First-principles data

According to HSE06 hybrid DFT, Si on Ga's site with added H near the interface of Al2O3 on GaN(0001) (0.9 Å from the Al2O3/Ga-face GaN(0001) interface (interface 1), on the GaN side) (remark: one site in one model; the passivant doesn't stay bonded at the defect; not checked against measurements) has a final-minus-initial energy of the passivation reaction, exchanging atoms with molecular H2, at EF = Ev + Eg/2 of GaN of -0.05 eV.
At the HISS level, a regular Si-Si bond with added 2 H near the interface of SiO2 on relaxed Si0.25Ge0.75(001) (depth in Si0.25Ge0.75 = 0.7 Å, relative to interface 2) (remark: one site in one model; not checked against measurements) shows a final-minus-initial energy of the passivation reaction, exchanging atoms with molecular H2, at EF = Ev + Eg/2 of Si0.25Ge0.75 of -0.22 eV.
According to r2SCAN meta-GGA, a Si dangling bond (backed by two C and one O) with added H near the interface of SiO2 on 3C-SiC(001) (0.8 Å into the 3C-SiC from interface 2) (remark: one site in one model; a lower structure may be missing; the same calculation in HSE06 missed its lab check) has a passivation reaction energy (negative if exothermic) exchanging atoms with H2 molecules (Fermi level at mid-gap of 3C-SiC) of -0.49 eV.
At the HSE06 hybrid DFT level, a complex of one oxygen vacancy and 2 hydrogen atoms near the interface of orthorhombic-phase HfO2(100) on amorphous SiO2 (located 0.3 Å inside the orthorhombic HfO2 layer from interface 1) (remark: one site in one model; includes a wider rearrangement of the stack; not checked against measurements) shows a reaction energy of passivation, atoms exchanged with H2 molecules (negative if exothermic), EF at gap center of orthorhombic HfO2 of -0.40 eV.
At the HSE06 hybrid DFT level, a •N≡Ga3 dangling bond with an added H, near the interface of Si3N4 on GaN(1-100) (depth in GaN = 1.1 Å, relative to interface 2) (remark: one site in one model; a lower structure may be missing; not checked against measurements) shows a final-minus-initial energy of the passivation reaction, exchanging atoms with molecular H2, at EF = Ev + Eg/2 of GaN of -2.39 eV.
At the HSE06 hybrid DFT level, an N dangling bond (backed by two Si) with added H near the interface of Si3N4 on the polar faces of Al0.25Ga0.75N (4.6 Å into the amorphous Si3N4 from interface 2, the N face, (000-1), of Al0.25Ga0.75N against Si3N4) (remark: one site in one model; a lower structure may be missing; not checked against measurements) shows a final-minus-initial energy of the passivation reaction, exchanging atoms with molecular H2, at EF = Ev + Eg/2 of Al0.25Ga0.75N of -2.21 eV.
At the HISS level, a near-interface V_O–H defect in the o-Hf0.5Zr0.5O2(100)/a-SiO2 stack (located 0.7 Å inside the orthorhombic Hf0.5Zr0.5O2 layer from interface 1) (remark: one site in one model; the defect moves or rebonds away from this site; the passivant doesn't stay bonded at the defect; includes a wider rearrangement of the stack; its depth differs with its charge; not checked against measurements) shows a reaction energy of passivation, atoms exchanged with H2 molecules (negative if exothermic), EF at gap center of orthorhombic Hf0.5Zr0.5O2 of -0.81 eV.
At the HSE06 hybrid DFT level, the H-decorated V_O near the interface of SiO2 on relaxed (unstrained) Si0.5Ge0.5(001) (depth in a-SiO2 = 0.0 Å, relative to interface 1) (remark: one site in one model; not checked against measurements) shows a final-minus-initial energy of the passivation reaction, exchanging atoms with molecular H2, at EF = Ev + Eg/2 of Si0.5Ge0.5 of 0.96 eV.